According to derived from Eliashberg theory (on r2SCAN's linear response, with PBEsol's spin-orbit correction), Hg3MgLi4 (No. 71) has a depairing current density without defects of 4.5 MA/cm².
According to derived from Eliashberg theory (on r2SCAN's linear response, with PBEsol's spin-orbit correction), Sc3SbTe2 (Immm) has a depairing current density without defects of 1.13 MA/cm².
According to derived from Eliashberg theory (on r2SCAN's linear response, with PBEsol's spin-orbit correction), Nb2HfC3 (No. 164) has a depairing current density without defects of 55 MA/cm².
According to derived from Eliashberg theory (on r2SCAN's linear response, with PBEsol's spin-orbit correction), Os4Sc3Pa (No. 229) (spin-orbit: if heavy) has a depairing current density without defects of 0.00 MA/cm².